Q: What does GGA-PBE give for Sr3Cu2Au2 (0 1 0) (Immm)?
A: The work function is 2.56 eV.

Q: What does r²SCAN+rVV10 give for Sc2O2S (P63/mmc)?
A: The density is 3.81 g/cm³, the energy above competing phases is -46 meV/atom and the cohesive energy is 6.83 eV/atom.

Q: What does VASP (PBEsol with hybrid band edges) give for a crystal of CuI grown at anion share 1 and a temperature of 200 °C, with sodium doping of 10^15.1 per cm³?
A: The log10 of the holes per cm³ is 19.03, the log10 of the compensating charge per cm³ is 16.09, the log10 of the solubility per cm³ is 15.68 and the supersaturation is -0.0549 eV.

Q: What does our DFT code (PBE) give for the anion-first junction between Al2AsSb and underlying Ge5Sn3 held at −1.2% strain (remark: positive if it keeps its carrier in the second material)?
A: The valence band offset is 0.612 eV and the conduction band offset is 0.993 eV.